Computed values

r2SCANh gives monoclinic Li3Bi2(BO3)3 (P2_1/c, no. 14) a high-frequency dielectric constant of 3.69, a frequency of the lowest Γ-point optical mode of -9 1/cm and a maximum zone-center phonon frequency with LO-TO splitting of 1432 1/cm.